Calculated properties

Crystal & Symmetry & Method & Cell volume per atom [A^3/atom] \\
\hline
BaAgPO4 & P-421m & SevenNet-0 (machine-learned potential) & 20 \\